Computed values

With HSE06 hybrid DFT, we obtain for a complex of substitutional carbon and a fluorine interstitial in Si (charge 0, spin 1/2, about Cs symmetry) (remark: this charge is never the stable one; probably depends on the cell's size) a net spin on all the C atoms of 0.03 electrons, a net spin on all the F atoms of 0.02 electrons and a net spin on all the Si atoms of 0.95 electrons.
Calculations on OH⁻-mediated Si–N bond scission in the SiCN model cluster Si(CH3)3-NHSiH3 in water (3 further explicit waters, etchant at 1 mol/L, associative path) with LC-ωPBE-D3(BJ)/SMD//B3LYP-D4 (remark: this method missed its lab check; the change with temperature is unreliable; ωB97M-V's Si-N barriers are far below those from measured etch rates) yield a log10 of the Eyring rate per bond in s⁻¹ (80 °C, 1 mol/L of etchant) of -3.8.